First-principles data

| Formula | Symmetry | measured | Functional | Result |
|---|---|---|---|---|
| ordered Cd0.75Zn0.25O | Pmn21, No. 31 | - | r2SCAN+rVV10 | theoretical density 7.68 g/cc; energy above the convex hull of competing phases 33 meV/atom; cohesive energy of the solid 3.50 eV per atom |
| cubic V2HfO7 | Pa-3, No. 205 | - | DFT (r2SCAN) | theoretical density 3.73 g/cc; energy above the convex hull of competing phases -43 meV/atom; cohesive energy of the solid 6.48 eV per atom |
| CrCsGeSeS3 | R-3, No. 148 | - | DFT (r2SCAN) | theoretical density 3.56 g/cc; energy above the convex hull of competing phases 40 meV/atom; cohesive energy of the solid 3.69 eV per atom |
| TlZnB5O10 | Ibam | - | DFT (r2SCAN) | theoretical density 4.69 g/cc; energy above the convex hull of competing phases 44 meV/atom; cohesive energy of the solid 5.88 eV per atom |
| Zr3Si3TeSe2 | Pmmn, No. 59 | - | r2SCAN+rVV10 | theoretical density 5.95 g/cc; energy above the convex hull of competing phases 8 meV/atom; cohesive energy of the solid 5.58 eV per atom; total density of states (TDOS) at EF 0.12 per eV per atom |
| IrCo2Ge3As3 | Pc, No. 7 | - | DFT (r2SCAN) | theoretical density 8.72 g/cc; energy above the convex hull of competing phases 80 meV/atom; cohesive energy of the solid 4.28 eV per atom; total density of states (TDOS) at EF 0.20 per eV per atom |
| La5CsGe2Te4 | P-3m1, No. 164 | - | DFT (r2SCAN) | theoretical density 5.64 g/cc; energy above the convex hull of competing phases 72 meV/atom; cohesive energy of the solid 4.62 eV per atom |
| IrOs3 | P63/mmc, No. 194 | - | DFT (r2SCAN) | theoretical density 22.56 g/cc; energy above the convex hull of competing phases -3 meV/atom; cohesive energy of the solid 7.81 eV per atom; total density of states (TDOS) at EF 0.60 per eV per atom |
| InCd2AgS4 | Cmmm, No. 65 | - | r2SCAN+rVV10 | theoretical density 6.03 g/cc; energy above the convex hull of competing phases 26 meV/atom; cohesive energy of the solid 3.25 eV per atom |
| Rh3CsO6 | Cm, No. 8 | - | DFT (r2SCAN) | theoretical density 5.25 g/cc; energy above the convex hull of competing phases 32 meV/atom; cohesive energy of the solid 4.50 eV per atom; total density of states (TDOS) at EF 0.66 per eV per atom |
| Pt3Mg2O8 | P4332, No. 212 | - | DFT (r2SCAN) | theoretical density 8.12 g/cc; energy above the convex hull of competing phases 111 meV/atom; cohesive energy of the solid 4.58 eV per atom |
| InY2RbSe4 | P2/m, No. 10 | - | r2SCAN+rVV10 | theoretical density 4.95 g/cc; cohesive energy of the solid 4.64 eV per atom |
| Ca2MnIn2As2Te2 | P63/mmc | - | r2SCAN+rVV10 | theoretical density 5.23 g/cc; energy above the convex hull of competing phases 85 meV/atom; cohesive energy of the solid 3.66 eV per atom |
| NbHfO4 | C2/c, No. 15 | - | DFT (r2SCAN) | theoretical density 8.34 g/cc; energy above the convex hull of competing phases 91 meV/atom; cohesive energy of the solid 7.24 eV per atom |
| Ba4Bi2RhIrO10 | C2 | - | DFT (r2SCAN) | theoretical density 8.00 g/cc; energy above the convex hull of competing phases 74 meV/atom; cohesive energy of the solid 4.90 eV per atom |
| YRbO2 | R-3m, No. 166 | - | DFT (r2SCAN) | theoretical density 5.02 g/cc; energy above the convex hull of competing phases -115 meV/atom; cohesive energy of the solid 5.59 eV per atom |
| RhPtLiO4 | Imma, No. 74 | - | DFT (r2SCAN) | theoretical density 7.72 g/cc; energy above the convex hull of competing phases -3 meV/atom; cohesive energy of the solid 4.58 eV per atom |
| EuBi11O29S6F | P1, No. 1 | - | HSEsol | theoretical density 7.73 g/cc; energy above the convex hull of competing phases 115 meV/atom |
| TcCu7Bi7CaO8Se8 | Pm, No. 6 | - | DFT (r2SCAN) | theoretical density 8.25 g/cc; energy above the convex hull of competing phases 77 meV/atom; cohesive energy of the solid 3.77 eV per atom |
| Y2RbAsS2 | P-3m1, No. 164 | - | DFT (r2SCAN) | theoretical density 4.18 g/cc; energy above the convex hull of competing phases 6 meV/atom; cohesive energy of the solid 5.00 eV per atom |
| K2Sc3Zr6O6N6 | Cm | - | DFT (r2SCAN) | theoretical density 5.03 g/cc; energy above the convex hull of competing phases 47 meV/atom; cohesive energy of the solid 6.62 eV per atom; total density of states (TDOS) at EF 0.14 per eV per atom |
| Sn6Au2Ni | P-3m1, No. 164 | - | DFT (r2SCAN) | theoretical density 9.14 g/cc; energy above the convex hull of competing phases 62 meV/atom; cohesive energy of the solid 3.51 eV per atom; total density of states (TDOS) at EF 0.42 per eV per atom |
| SnNaN | P63mc, No. 186 | - | r2SCAN+rVV10 | theoretical density 4.96 g/cc; energy above the convex hull of competing phases 18 meV/atom |
| Hf3GaPb2B3 | P321 | - | DFT (PBEsol) | theoretical density 11.99 g/cc; energy above the convex hull of competing phases 103 meV/atom; total density of states (TDOS) at EF 0.24 per eV per atom |
| LuY2BiO7 | Cmcm | - | DFT (r2SCAN) | theoretical density 7.45 g/cc; cohesive energy of the solid 6.10 eV per atom |
| Co2NbScSi2 | Pmn21, No. 31 | - | DFT (r2SCAN) | theoretical density 6.24 g/cc; energy above the convex hull of competing phases 51 meV/atom; cohesive energy of the solid 5.56 eV per atom; total density of states (TDOS) at EF 0.49 per eV per atom |
| 1T-NbSe2 | - | NbSe2 (hexagonal, P63/mmc): density 6.3 g/cm³ (298 K) | rev-vdW-DF2 | theoretical density 6.43 g/cc; energy above the convex hull of competing phases 28 meV/atom; total density of states (TDOS) at EF 0.58 per eV per atom |
| Ga2CdSiAs4 | I-42m, No. 121 | - | r2SCAN+rVV10 | theoretical density 5.21 g/cc; cohesive energy of the solid 3.36 eV per atom |
| PdSeS | P21 | - | r2SCAN+rVV10 | theoretical density 5.85 g/cc; energy above the convex hull of competing phases 17 meV/atom; cohesive energy of the solid 3.72 eV per atom |
| PtLuP | P-6m2, No. 187 | - | DFT (r2SCAN) | theoretical density 12.22 g/cc; energy above the convex hull of competing phases -23 meV/atom; cohesive energy of the solid 5.88 eV per atom; total density of states (TDOS) at EF 0.32 per eV per atom |
| Ga2AuMg | P-3m1, No. 164 | - | DFT (r2SCAN) | theoretical density 7.81 g/cc; energy above the convex hull of competing phases 142 meV/atom; cohesive energy of the solid 2.90 eV per atom; total density of states (TDOS) at EF 0.39 per eV per atom |
| Zr4C3Bi | P63/mmc | - | DFT (r2SCAN) | theoretical density 7.99 g/cc; energy above the convex hull of competing phases 5 meV/atom; cohesive energy of the solid 6.87 eV per atom; total density of states (TDOS) at EF 0.28 per eV per atom |